HSE06 on r2SCAN geometries predicts that a Zn atom (bonded to 4 O at 1.90 to 2.02 Å) in amorphous InGaZnO4 of low density (5.24 g/cm³) (defect-free, quenched sample 7) (remark: such values missed their lab check; a learned potential made the glass) has a ⁶⁷Zn NMR quadrupolar coupling parameter C_Q of 18.5 MHz.